(101) face of α-cristobalite (SiO2) bearing 4.9 silicon–hydrogen bonds per square nanometer, reaction MoOCl4 → MoOCl4* (with its Mo=O added across a bond of the surface's Si, which opens), surface cell area 1.63 nm², p = 10 Pa | transition-state theory on HSE06-D3(BJ)//r²SCAN+rVV10 (remark: r2SCAN+rVV10 missed its lab check on sticking probabilities; the product can fall back, so it assumes a further step that takes 1 s; with estimated vibrations) | log10 of the net rate per site in s⁻¹, ignoring competing reactions (150 °C): -20.8 | log10 of the net rate per site in s⁻¹, ignoring competing reactions (250 °C): -19.4 | log10 of the net rate per site in s⁻¹, ignoring competing reactions (350 °C): -18.5 | log10 of the net rate per site in s⁻¹, ignoring competing reactions (450 °C): -17.8
β-Si3N4(0001) with 6.0 OH and 6.0 NH per nm², reaction O-H* + Mo(MeCp)(CO)2(NO) → O-Mo(CO)2(NO)* + MeCpH (Mo(MeCp)(CO)2(NO) = dicarbonyl(methylcyclopentadienyl)(nitrosyl)molybdenum), 1.50 nm² cell, gas at 10 Pa | transition-state theory on r²SCAN+rVV10 (remark: this method missed its lab check on sticking probabilities; a higher saddle may lie on the way; an unconfirmed saddle; the slab has a lower form) | log10 of the net rate per site in s⁻¹, ignoring competing reactions (150 °C): -10.2 | log10 of the net rate per site in s⁻¹, ignoring competing reactions (250 °C): -8.6 | log10 of the net rate per site in s⁻¹, ignoring competing reactions (350 °C): -7.5 | log10 of the net rate per site in s⁻¹, ignoring competing reactions (450 °C): -6.7
a-Al2O3 slab with 7.2 surface OH per nm², reaction O-H* + AlMe2(OiPr) → O-AlMe2* + iPrOH (AlMe2(OiPr) = isopropoxodimethylaluminium) at a full inhibitor layer of acetylacetone (enol) (bound by Hacac + OH* → C5H7O2* + H2O; 3.6 per nm²), less one molecule per cell,, surface cell area 1.11 nm², p = 10 Pa | transition-state theory on rev-vdW-DF2//r²SCAN+rVV10 (remark: not checked against measurements; from a constrained structure, not a true saddle; one patch of a glass that a learned potential made; the slab has a lower form; with estimated vibrations) | log10 of the net rate per site in s⁻¹, ignoring competing reactions (150 °C): 3.5 | log10 of the net rate per site in s⁻¹, ignoring competing reactions (250 °C): 2.4 | log10 of the net rate per site in s⁻¹, ignoring competing reactions (350 °C): 1.6